Simulation summary

| Formula | Space group | Case | Theory | Remark | Overall reaction energy per atom removed [eV] |
|---|---|---|---|---|---|
| GaF3(01-12) with one added GaF3 unit | - | reaction Ga* + 3 F* + 3 Sn(acac)2(g) → Ga(acac)3(g) + 3 SnF(acac)(g) at the added Ga atom (originally bonded to 6 F), 2.01 nm² cell | HSE06-D3(BJ)//r2SCAN+rVV10 | r2SCAN+rVV10 missed its lab check on which materials etch | 0.64 |
| fluorinated monoclinic HfO2(-111), with 18.3 F per nm² | - | reaction Hf* + 4 F* + 2 Hdmae(g) → Hf vacancy + HfF2(dmae)2(g) + 2 HF(g) (dmae = 2-dimethylaminoethoxide) at a top Hf atom (originally bonded to already come out onto the surface, 6.3 Å from its site, and has 6 F), in a rebuilt form of the surface, 1.31 nm² cell | ωB97M-V//r2SCAN+rVV10 | r2SCAN+rVV10 missed its lab check on which materials etch; the last uptake includes an O atom's return to its site; the surface has many rebuilt forms, and lower ones may exist; the surface is metastable, as it has a lower form | 2.47 |
| NiCl2 bulk phase | R-3m | etch reaction NiCl2(s) + CF3COOH(g) → NiCl(CF3COO)(g) + HCl(g) | ωB97M-V//r2SCAN+rVV10 | only r2SCAN+rVV10 has a lab check's verdict | 2.85 |
| HfF4(100) with an extra HfF4 formula unit | - | reaction Hf* + 4 F* + 2 HCl(g) → HfF2Cl2(g) + 2 HF(g) at the added Hf atom (originally bonded to 6 F), 1.52 nm² surface cell | r2SCAN+rVV10 | this method missed its lab check on which materials etch | 2.48 |